DFT results

At the PBEsol on rescaled r2SCAN geometries level, helium trapped by the tungsten vacancy in WN (tungsten nitride) in Pm-3m (remark: not checked against measurements) shows a log10 of the vacancies per host atom needed to trap half of the He (100 °C) of -3.5, a log10 of the vacancies per host atom needed to trap half of the He (400 °C) of -2.4 and a log10 of the vacancies per host atom needed to trap half of the He (800 °C) of -1.9.
At the r2SCAN ΔSCF on r2SCAN+rVV10 geometries level, a surface Ti atom (bonded to 5 N, and to Se of the adsorbate; 0.1 Å below the adsorbate-free surface's top heavy atom) beside intact adsorbed H2Se on bare TiN(100) (coverage 0.86 per nm²) (remark: its lab check passed, but had no case like this) shows a core-level Ti 2p3/2 binding-energy shift (relative to the substrate's own line) of 0.06 eV, an initial-state part of the Ti 2p3/2 shift (relative to the substrate's own line) of 0.13 eV and a final-state (screening) part of the Ti 2p3/2 shift (relative to the substrate's own line) of -0.07 eV.
According to r2SCAN on HSE06 geometries, O on N's site next to interstitial H in h-BN in P63/mmc (at the measured lattice, charge +1, spin 1/2, about Cs symmetry, nucleus: N with 3 B at 1.46 Å, 1.81 Å from the atom with the most spin) (remark: in a test radical the isotropic part was over 25% off the all-electron value) has an isotropic ¹⁴N hyperfine coupling a of 25.7 MHz and an axial ¹⁴N hyperfine coupling b (A∥ = a + 2b) of 9.54 MHz.
According to HSE06 hybrid DFT, Si on Ga's site near the interface of amorphous Al2O3 on amorphous InGaZnO4 (0.3 Å into the amorphous InGaZnO4 from interface 2, at a site bonded to 5 O, Fermi level at the VBM of amorphous InGaZnO4, against Si and α-Ga) (remark: one site in one model; a hybrid's energy for a metal is a doubtful reference; not checked against measurements) has a formation energy (charge +1) of -4.79 eV.
At the rev-vdW-DF2//r2SCAN+rVV10 level, the removal of one surface atom as YBr3(g) on initially bare bixbyite Y2O3(111), after adsorbing 9.3 HBr per nm² (1.94 nm² cell) (remark: not checked against measurements; a rebuilt layer, which a real surface needn't reach; an upper bound) shows a removal energy (at the easiest site found, with any ligands taken from the surface) of 2.47 eV.
According to RPBE on r2SCAN geometries, the Hf_Si defect in ZrSi2 (zirconium silicide) in Cmcm (lowest-energy inequivalent site, rich limits bounded by the elemental phases or spontaneous vacancy formation, competing compounds not considered) (remark: not checked against measurements) has a solution energy (Zr-rich, Hf from bulk Hf) of 0.43 eV and a solution energy (Si-rich, Hf from bulk Hf) of 1.26 eV.
According to r2SCAN+rVV10, polar orthorhombic (Pca21) Hf0.5Zr0.5O2 with La on 6.25% of the cation sites and Ta on 6.25% of the cation sites ((001) film at +2% biaxial strain, one quasi-random Hf14Zr14La2Ta2O64 cell) has a mean Bader charge of La of 2.16 e, a mean Bader charge of Hf of 2.73 e, a mean Bader charge of Zr of 2.69 e, a mean Bader charge of Ta of 3.02 e and a mean Bader charge of O of -1.35 e.
According to PBEsol on HSE06 geometries, the Al_Hf-Ta_Hf complex in monoclinic HfO2 (charge +1, spin 1/2, about C1 symmetry, nucleus: O with 1 Al at 1.84 Å and 2 Hf at 2.04 to 2.14 Å, 2.64 Å from the atom with the most spin) (remark: a lower, rearranged state exists) has an isotropic ¹⁷O hyperfine coupling a of -7.93 MHz, an axial ¹⁷O hyperfine coupling b (A∥ = a + 2b) of -14.7 MHz, a quadrupole coupling eQVzz/h of ¹⁷O of -1.03 MHz and a net spin on the atom (in its Voronoi cell) of 0.094 electrons.